First-principles data

HfWSi [Pnma, no. 62]; r2SCAN; elastic stiffness constant C44: 145 GPa; elastic stiffness constant C55: 119 GPa; elastic stiffness constant C66: 166 GPa